SrAg₂SiS₄ (space group I-42m); HSE; calculated least direct gap: 2.40 eV
KLa2TaO6 (space group P21/c); r²SCAN; formation energy: -3.29 eV per atom
NiP (space group Fm-3m); GGA-PBE; calculated band gap: 0.00 eV
CuAu-ordered copper aluminum sulfide; r²SCAN; bulk modulus: 90 GPa [expt.: CuAlS2 (chalcopyrite, I-42d): bulk modulus 94 GPa]
FeIn₃O₆ (space group P-6m2); r²SCAN+U; volume: 12.7 Å³ per atom
Cu₂Sc₆S₇ (space group R-3); GGA-PBE; density: 3.94 g/cm³; cohesive energy: 5.03 eV/atom; states at Fermi level: 0.31 per eV per atom
La2Re7 (space group R-3m); r²SCAN; net magnetic moment: 0.00 μB per atom
GaAlTe₅ (space group I-4); r²SCAN+rVV10; density: 5.50 g/cm³; cohesive energy: 3.09 eV/atom
RhPtBi₄ (space group Cm); r²SCAN; formation energy: -0.19 eV per atom
SbI3 (space group P21/c); r²SCAN+D4; formation energy: -0.35 eV per atom [expt.: SbI3 (BiI3 type, R-3): formation enthalpy -23 kcal/mol (298 K)]
MnTcO3 (space group R3c); PBE+U; volume: 11.3 Å³ per atom
LiCuFe2S4 (space group Fmm2); r²SCAN; formation energy: -0.69 eV per atom
Y5Re2O12 (space group C2/m); r²SCAN; formation energy: -3.18 eV per atom
Mg4NiSiH4 (space group Pmm2); r²SCAN; formation energy: -0.25 eV per atom
KCuPdF6 (space group Pmmm); a test of r²SCAN's magnetic order (no splitting calculated); mean altermagnetic splitting in HSE06: 0.000 eV
Li₃CoMn₂O₆ (space group C2); r²SCAN+U; largest atomic moment: 3.34 μB; magnetisation: 0.00 T; lead of parallel spins over the best other order: -8 meV per magnetic atom
Mn₂MoSn (space group I4/mmm); r²SCAN; net magnetic moment: 0.00 μB per atom
LiGdO₂ (space group Pnma); HSE; volume: 12.9 Å³ per atom
Pr₆Fe₁₃In (space group I4/mcm); r²SCAN; volume: 19.9 Å³ per atom
Ca₂CuZn₂Sb₃ (space group P6₃/mmc), no spin; HSE; calculated band gap: 0.23 eV
TiP2Se3S3 (space group R3); HSE; calculated least direct gap: 2.13 eV
LaPtAl₂Si (space group I4mm); GGA-PBE; formation energy: -0.96 eV per atom
Gd₂MgMnO₆ (space group R-3); r²SCAN+U; largest atomic moment: 6.86 μB; magnetisation: 0.00 T; lead of parallel spins over the best other order: -3 meV per magnetic atom
Li10Zn2O7 (space group Amm2); r²SCAN; volume: 9.1 Å³ per atom